Simulation summary

When Sb16IF47 in Cm (no spin) is calculated with optB86b-vdW, the formation energy is -2.34 eV/atom.
We ran r2SCAN+U on Y11W12SbO48 in Cm (remark: the magnetic order is undecided) and found that its largest atomic moment is 0.44 μB, its magnetisation is 0.15 T and its lead of parallel spins over the best other order is 0.0 meV per magnetic atom.
We ran DFT-r2SCAN on CuNa3GeSi3 in Pmn2_1, no. 31 and found that its volume is 21.2 Å³/atom.
We ran DFT-r2SCAN on Zr3ScC4 in Pm-3m, no. 221 and found that its mean surface energy of the equilibrium shape is 1.70 J/m², its share of the equilibrium shape on its main form of face is 100 %, its flatness of the equilibrium shape is 1, its elongation of the equilibrium shape is 1, its sphericity of the equilibrium shape is 0.81 and its formation energy of a 5 nm particle is -0.641 eV per atom.
We ran DFT-r2SCAN on MnP-type iridium monosilicide (elements: metals) and found that its energy of the cheapest swap of two unlike atoms is 3.43 eV.
We ran vdW-DF-cx on ReBi3BaNa2O13 in P-3, no. 147 and found that its net magnetic moment is 0.00 μB/atom.
We ran r2SCAN+rVV10 on PbAlCd2NbTi3C2 in R-3m, no. 166 and found that its volume is 16.3 Å³/atom.
We ran the study of a defect (r2SCAN+rVV10, against HSE06's band edges) on H in an interstitial position (H_{i}) in AlGa7In2As10 in P1, no. 1 and found that its defect's formation energy in mid-gap, under the growth that favours it is 1.93 eV.